Simulation summary

Q: What does PBEsol give for P incorporated on the C sublattice (site 2 of 2) in Si8C7Ge (F-43m) (1/28 substitution) (remark: doubtful: the moment doesn't fit the electron count, so bands are partly filled on this k-mesh)?
A: The net spin magnetic moment per cell is 0.736 Bohr magnetons and the largest local spin magnetic moment μ_spin is 0.006 Bohr magnetons.

Task: estimate the SCAN+rVV10 result for Hg incorporated on the Tl sublattice (next to 2 At and 4 Br) in Tl4Br3At (Cmmm) (1/16 substitution).
Answer: net spin magnetic moment per cell 1.002 Bohr magnetons and largest local spin magnetic moment μ_spin 0.302 Bohr magnetons

Q: What does LDA give for Cu incorporated on the Hg sublattice in mercury selenide HgSe (P42/mnm) (1/16 substitution) (remark: doubtful)?
A: The net spin magnetic moment per cell is 0.000 Bohr magnetons and the largest local spin magnetic moment μ_spin is 0.000 Bohr magnetons.

Task: estimate the r²SCAN result for Ge substituting for O in zircon-type ScVO4 (I41/amd) (1 in 24).
Answer: net spin magnetic moment per cell 1.999 Bohr magnetons